Calculated properties

According to LDA, the (100) surface plane of TiGeSb in P4/nmm, #129 (9.2 Å film) (remark: doubtful: it includes the strain energy of another functional's geometry) has a γ_surf of 1.6 J/m2. At the PBEsol level, a neutral N vacancy (next to 1 Mg and 3 Sn) in MgSnN2 in R3m (28-atom cell, from the pure elements) shows a formation enthalpy of 1.7 eV. According to PET-MAD-S 1.6 (machine-learned potential), La₄N₃HF₂ in Pm, #6 has a compression modulus of 86 GPa. According to EAM (force field), the (100) surface plane of NiCu₆ in C2/m, #12 (12.6 Å film) has a γ_surf of 2.2 J/m2. At the MACE-MPA-0 (machine-learned potential) level, ordered W₀.₅Mo₀.₅Si₂ in Cmmm, #65 shows an average volume per atom of 14 Å³/atom. At the PBEsol level, the (100) surface plane of RuB2-type OsB₂ (5.7 Å film) shows a work function φ of 5.2 eV. At the r²SCAN+rVV10 level, ordered W₀.₇₅Mo₀.₂₅Si₂ in P2/m, #10 shows a DOS near E_F (about ±0.4 eV) of 0.098 states/eV per atom. As measured, SnS2 (P-3m1) has an ionisation energy of 6.44 eV (single crystal, 300 K, slight surface contamination, possible band bending, XPS). At the LDA level, a 2D sheet of 4H-SnS₂ in P6₃mc, #186 (2 layers) shows an E_vac − E_VBM of 6.9 eV.